DFT results

| Crystal | Symmetry | Theory | D_calc [g/cm^3] | ΔE vs. competing phases [meV/atom] | Cohesive energy [eV per atom] |
|---|---|---|---|---|---|
| RuTaO5 | No. 14 | r²SCAN | 7.57 | 28 | 6.10 |